{"compound": "Ca₄H₃F₅", "space_group": "Pm", "method": "N12", "CaF₂–CaH₂ mixing energy (Pnma endmembers as reference) [meV/atom]": 27.15}